PET-MAD-S 1.6 (machine-learned potential) predicts that AgBiClP in No. 31 (remark: doubtful: it relaxed to a cell whose proportions differ from the given one's by over 8%) has an incompressibility of 27 GPa.
LDA gives Al2AsSb in No. 160 an incompressibility of 63 GPa.
SevenNet-l3i5 (machine-learned potential) predicts that F3Li2Na in No. 71 has an incompressibility of 54 GPa.
PET-OMat-S+D3(BJ) (machine-learned potential) gives In2Ga3Sb5 in I-4m2 an incompressibility of 46 GPa.